Calculated properties

rock-salt BaO
functional: rev-vdW-DF2
calculated band gap: 2.04 eV
lab value: band gap 3.98 eV (NaCl structure, 2 K, direct, at X)

CsInCl2 (space group R-3m)
functional: PET-MAD-S 1.6 (machine-learned potential)
formation energy: -1.57 eV per atom

In2Al2As3Sb (space group R3m, rhombohedral), [1-100] axis strained by +3%, remaining dimensions unchanged
functional: rev-vdW-DF2
energy relative to the unstrained cell: 6.387 meV/atom
uniaxial stress, positive in tension: 2.483 GPa

Ca2YS3 (space group P-3m1, trigonal), +1.5% uniaxial deformation along [0001]
functional: DFT (LDA)
volume: 21.0 Å³ per atom

GaSc2Al2N5 (space group C2, monoclinic)
functional: optPBE-vdW
volume: 12.4 Å³ per atom

Hf6Nb2CrIn3 (space group Cmmm, orthorhombic)
functional: PBEsol+SOC
density of states within about 0.4 eV of the Fermi level: 0.885 states/eV per atom

HgZn4Te5 (space group I-4m2, tetragonal), +1.2% shear deformation between [100] and [001]
functional: DFT-HSE06
mean distance to the nearest neighbour: 2.678 Å
shortest distance from Te to its first shell of neighbours: 2.658 Å
longest distance from Te to its first shell of neighbours: 2.816 Å

LiNbCu4 (space group F-43m, cubic)
functional: DFT-PBEsol
volume: 12.9 Å³ per atom

orthorhombic LaInO3 (space group Pnma, orthorhombic), -2.25% uniaxial deformation along [100]
functional: r²SCAN+D4
mean electronic relative permittivity: 4.471
long-wavelength refractive index (mean over directions): 2.115

WRh2Cu (space group Pmmm, orthorhombic)
functional: PET-MAD-S 1.6 (machine-learned potential)
lowest optical phonon at the zone centre (negative if imaginary): 98.41 cm⁻¹

LaZnSi3 (space group I-4m2, tetragonal)
functional: DFT-r2SCAN
calculated band gap: 0.00 eV

MnCoNi3 (space group Cm, monoclinic)
functional: DFT-PBEsol
magnetic moment: 0.59 μB per atom

Nb2WB6 (space group R-3m, rhombohedral)
functional: DFT-HSE06
formation energy: -0.56 eV per atom

Ba4H4At3Cl (space group I4mm, tetragonal)
functional: SCAN+rVV10
hole mass (harmonic mean over directions): 0.721 m_e
energy of mixing from BaHAt and BaHCl in the P4/nmm structure: 28.20 meV/atom

LaNiGe (space group I4_1md, tetragonal), using the LaIrGe cell parameters
functional: DFT-r2SCAN
resistivity from phonons at 300 K (in the basal plane): 130.7 μΩ cm
resistivity from phonons at 300 K (along c): 206.3 μΩ cm
electron-phonon coupling constant λ: 0.996
electrons' mean free path at 300 K: 1.790 nm

CaMg2PAs (space group P3m1, trigonal)
functional: DFT-PBEsol
remark: without LO-TO splitting
highest zone-center phonon: 309 cm⁻¹